Computed values

Formula & Space group & System & Theory & Result \\
\hline
orthorhombic nickel silicide NiSi & Pmmn & (010) face, 14.6 Å film & r²SCAN & mean distance to the nearest neighbour 2.309 Å; distance between the film's outermost nuclei 12.95 Å; shortest distance between two atoms 2.254 Å \\
niobium carbide Nb2C & - & slab model of the (10-10) surface, about 8 Å thick, with Ti for the outermost Nb & GGA-PBE & mean distance to the nearest neighbour 2.134 Å; height between the outermost atoms 6.656 Å; distance from a replaced site to the nearest atom of the rest of the film 2.067 Å \\